When cubic Ti₂VIr in Fm3̄m is calculated with LAK, the N(E) within ~0.4 eV of EF is 0.652 states/eV per atom, the spin polarisation in the vicinity of the Fermi level is -78.01 % and the largest on-site spin moment is 2.005 μB. When Pd-site Ag (8-fold site) in tetragonal YPd₃Ga₄ in P4/mmm (Ag doping level: 8.33%) is calculated with mBEEF, the N(E) within ~0.4 eV of EF is 0.447 states/eV per atom.